1. AgPtMg2Ba (Fmm2): HSEsol calculated electronic band gap 0.00 eV
2. CuYOSe (P4/nmm): r2SCAN+D3(BJ)-ATM calculated widest band gap in the vicinity of the Fermi level 1.834 eV, calculated electronic gap between occupied and empty levels 1.834 eV; vs lab value: optical gap 2.58 eV (tetragonal, powder, direct, diffuse reflection)
3. BiSc5Sb3Te (Cmcm): PBEsol volume 24.8 Å^3/atom
4. LaRhGa (P63/mmc), (11-20) surface, 8.7 Å film: SOGGA (remark: doubtful: the cells may differ in a second way, such as a distortion that only some of them made, so their differences needn't come from the stated change) work function φ 3.66 eV
5. Zr3RhN (Cmcm), (110) surface, 12.5 Å film: r2SCAN+SOC work function φ 3.29 eV
6. nickel(II) telluride (R3m): HSE12s+SOC calculated electronic band gap 0.00 eV
7. Sn2BeMgP4 (I-4): HSE06 cell parameter a 5.591 Å, unit-cell parameter c 11.31 Å, calculated density 3.706 g/cc, mean nearest-neighbor separation 2.323 Å, mean bond length at the Sn site for 4-fold coordination 2.518 Å
8. Al6Au2Pd (Immm), (100) face, 6.3 Å film: LDA (remark: doubtful) electronic density of states near the Fermi level (within about 0.2 eV) 0.349 states/eV per atom
9. VTi2Ge2 (P4/mbm), (100) face, 6.5 Å film: BEEF-vdW net magnetization 0.49 μB/atom
10. luzonite (Cu3AsS4), substitutional Na impurity at the As site, 1 in 4: HSE06 electronic density of states near the Fermi level (within about 0.4 eV) 0.230 states/eV per atom
11. vacancy-ordered double perovskite rubidium hexachlorotitanate: PET-OMat-S+D3(BJ) (machine-learned potential) arithmetic mean of the Voigt and Reuss shear moduli 7.42 GPa, Hill-averaged Young's modulus 19.18 GPa, single-crystal elastic constant C11 21.95 GPa, single-crystal elastic constant C12 12.18 GPa, single-crystal elastic constant C44 9.81 GPa, ν_VRH 0.293
12. CdMg3S4 (P-43m), substitutional Te impurity at the S site, 1 in 16: PBEsol energy of substitution 1.29 eV
13. ThSi2-type yttrium disilicide (I41/amd), substitutional Au impurity at the Si site, 1 in 20: r2SCAN+SOC electronic density of states near the Fermi level (within about 0.4 eV) 0.390 states/eV per atom
14. Ir4NbSn7 (Immm), close pair: revTPSS electronic density of states near the Fermi level (within about 0.4 eV) 0.374 states/eV per atom
15. Fe2GdB2 (I4/mmm), (101) face, 10.0 Å film: PBEsol electronic density of states near the Fermi level (within about 0.2 eV) 0.811 states/eV per atom, spin polarization near E_F -33.16 %, maximum site-projected spin moment 6.976 Bohr magnetons
16. HfZrNbS6, sheet: r2SCAN electronic density of states near the Fermi level (within about 0.4 eV) 0.474 states/eV per atom
17. titanium dioxide-II (Pbcn), substitutional Co impurity at the Ti site, 1 in 8: HSE06 energy of substitution 8.05 eV
18. Al2Ga3N4P (Cm), substitutional Pb impurity at the Ga site (next to 4 N), 1 in 9: LDA electronic density of states near the Fermi level (within about 0.4 eV) 0.121 states/eV per atom
19. juangodoyite CuNa2C2O6, substitutional Ag impurity at the Na site, 1 in 8: LDA total spin magnetic moment of the cell 1.988 Bohr magnetons, maximum site-projected spin moment 0.551 Bohr magnetons
20. SnGa5Ba5 (P-6m2), substitutional As impurity at the Sn site, 1 in 4: PBEsol electronic density of states near the Fermi level (within about 0.4 eV) 0.385 states/eV per atom
21. V5Ba2O9 (P4/mmm), substitutional S impurity at the O site (site 4 of 4), 1 in 18: SG4 electronic density of states near the Fermi level (within about 0.4 eV) 0.417 states/eV per atom
22. Sn3GaRh4Ca2 (C222), substitutional Pb impurity at the Sn site (4-fold site), 1 in 9: PET-OMAD-S (machine-learned potential) energy of substitution 1.06 eV
23. Ag3Pt5 (Cm): PBEsol electronic density of states near the Fermi level (within about 0.4 eV) 0.758 states/eV per atom
24. CaSb2F12 (C2), sheet, 2 layers: SevenNet-l3i5+D3(BJ) (machine-learned potential) cleaving energy 0.09 J m-2
25. silver arsenate (P-43n), substitutional Zn impurity at the As site, 1 in 4: PBEsol electronic density of states near the Fermi level (within about 0.4 eV) 0.476 states/eV per atom
26. imiterite (Ag2HgS2) (P21/c), (010) surface, 3.9 Å film: r2SCAN+SOC (remark: doubtful: it includes the strain energy of another functional's geometry) surface energy per unit area 0.54 J m-2
27. Ti5O2 (C2/c): PBEsol electronic density of states near the Fermi level (within about 0.4 eV) 0.658 states/eV per atom, arithmetic mean of the Voigt and Reuss shear moduli 85.69 GPa, Hill-averaged Young's modulus 221.6 GPa, ν_VRH 0.293, v_L (polycrystal) 7.581 km/s, speed of sound (shear waves, polycrystal) 4.103 km/s
28. InNbS2 (P-6m2), (11-20) face, 4.9 Å film: r2SCAN mean nearest-neighbor separation 2.528 Å, film thickness (nucleus to nucleus) 3.687 Å, minimum distance between any two atoms 2.352 Å
29. Ta8BP3 (P422): PET-MAD-S 1.6 (machine-learned potential) bulk modulus B 219 GPa
30. Ag2CaLi2P2 (R-3m), (10-11) face, 7.3 Å film: HSE06 CBM depth below vacuum 2.70 eV
31. Ag2Pt3 (R-3m): PET-OMat-S (machine-learned potential) lowest optical phonon frequency at Γ (imaginary shown as negative) 33.09 1/cm
32. In3BNP3 (Cm): r2SCAN mean nearest-neighbour (NN) separation for indium 2.248 Å